## SiH<sub>3</sub>N(CH<sub>3</sub>)<sub>2</sub>(ads) → SiH<sub>2</sub>N(CH<sub>3</sub>)<sub>2</sub>(ads) + H(ads) on Si-terminated tetragonal WSi<sub>2</sub>(112)
optB88-vdW//rev-vdW-DF2 results
remark: not checked against measurements
reaction energy at infinite separation of the adsorbed species: -1.00 eV

## conversion of the ring species cyclo[CH<sub>2</sub>CH<sub>2</sub>CH<sub>2</sub>CH<sub>2</sub>CH<sub>2</sub>]* to cyclo[CH<sub>2</sub>CH<sub>2</sub>CH<sub>2</sub>CH<sub>2</sub>CH]* with release of H* onto Rh(211)
RPBE//rev-vdW-DF2 results
remark: not checked against measurements
reaction energy at infinite separation of the adsorbed species: -0.09 eV

## pristine Mo(110), reaction SiMe2(NMe2)2 → C6H17N2Si* + H* (by C-H scission; SiMe2(NMe2)2 = bis(dimethylamino)dimethylsilane), 1.12 nm² cell
r2SCAN+rVV10 results
remark: not checked against measurements
annealed-surface reaction energy, separated reactants to adsorbed products: -2.79 eV

## amorphous Ta<sub>2</sub>O<sub>5</sub> with 4.7 OH per 100 Å² of surface, reaction Ru(tmm)(CO)3 → Ru(tmm)(CO)2* + CO (Ru(tmm)(CO)3 = tricarbonyl(trimethylenemethane)ruthenium) at a full inhibitor layer of butanethiol (bound by BuSH + OH* → C4H9S* + H2O; 3.1 per nm²), 1.27 nm² cell
optB88-vdW//r2SCAN+rVV10 results
remark: not checked against measurements; one patch of a glass that a learned potential made; the slab has a lower form
reaction energy to the adsorbed products, relative to the separated reactants: 0.81 eV
overall reaction energy, separated reactants to separated products: 0.83 eV

## β-Si3N4(0001) with 6.0 NH2 and 6.0 NH per nm², reaction N-AlMe2* + NH3 + NH3 → N-AlMe(NH2)* + CH4 + NH3 (co-reactant's ligand exchange; following N-H* + AlMe3 → N-AlMe2* + CH4; the grafted Al is bonded to one N and two NH2 of the surface), 1.50 nm² cell
rev-vdW-DF2//r2SCAN+rVV10 results
remark: not checked against measurements; other bonds change too
reaction energy ΔE, separated reactants → separated products: -0.60 eV
energy of reaction from isolated reactants to adsorbed products, before any product desorbs: -1.08 eV
energy change on desorption of both gaseous reaction products: 0.48 eV

## amorphous InGaZnO<sub>4</sub> with 6.9×10¹⁴ OH/cm², reaction O-H* + O-SiH2Cl* → (O)2SiH2* + HCl (later ligand exchange; following O-H* + SiH2Cl2 → O-SiH2Cl* + HCl; the grafted Si is bonded to one O of the surface), 1.16 nm² cell
HSE06-D3(BJ)//r2SCAN+rVV10 results
remark: not checked against measurements; may be largely strain; one patch of a glass that a learned potential made
ΔE<sub>rxn</sub> (separated products): 0.55 eV
reaction energy, final state = products on the surface before desorption: 0.09 eV
desorption energy of the volatile product: 0.45 eV

## dissociation of adsorbed AlCl<sub>2</sub> into adsorbed AlCl and Cl on W(110)
rev-vdW-DF2 results
remark: this method puts whole depositions too far uphill; a pose with a barely broken bond is lower
reaction energy at infinite separation of the adsorbed species: -0.63 eV

## otherwise H-terminated Si(001)-(2×1), reaction Si2H6(g) → SiH3* + SiH3* (dissociative adsorption; SiH3 goes to the Si atom and SiH3 to the Sn atom) at the two atoms of one dimer (bare Si and bare Sn), 2.36 nm² cell
HSE06-D3(BJ)//r2SCAN+rVV10 results
remark: not checked against measurements; one fragment hasn't reached its own site; other bonds change too
ΔE<sub>rxn</sub> from the separated reactants to the product: -0.78 eV